DFT results

- MnIn2 (P4/mmm): optPBE-vdW (remark: without LO-TO splitting) highest optical phonon frequency at Γ 226 cm⁻¹
- Sn₃Pb₃S₂Te₄ (Pm), uniaxially strained by +0.5% along [100]: HSE06 lattice constant a 7.706 Å, unit cell dimension b 4.411 Å, c 11.03 Å, ρ_calc 6.879 g/cm^3, nearest-neighbor distance averaged over all atoms 2.908 Å, d_min(Sn–first shell) 2.677 Å
- SnSi4C (P3m1), -3% biaxial strain in the (0001) plane: r²SCAN+rVV10 volume 17.2 A^3/atom
- Sc₃AuO₆ (P1̄): MACE-MPA-0 (machine-learned potential) (remark: without LO-TO splitting) highest optical phonon frequency at Γ 625 cm⁻¹
- Na₂AuGaF₆ (C2/m): HSE06 d_min(Na–first shell) 2.267 Å, longest center-to-vertex distance in the Na coordination polyhedron 2.451 Å
- SnSSe (P6₃mc), +2% biaxial strain parallel to (0001): r²SCAN+D3(BJ) lowest zone-center optical phonon frequency (negative if imaginary) 24.51 cm⁻¹
- C8H5ClN4 (P-1), at 4.5 GPa: LDA hole eff. mass (directional harmonic avg.) 1.910 m_e
- Cu₂Co₂TeO₆ (C2/m): r2SCAN ρ_calc 5.486 g/cm^3, nearest-neighbor distance averaged over all atoms 1.899 Å, lattice constant a 5.344 Å, unit cell dimension b 9.227 Å, c 5.963 Å, β angle of the conventional unit cell 105.3 deg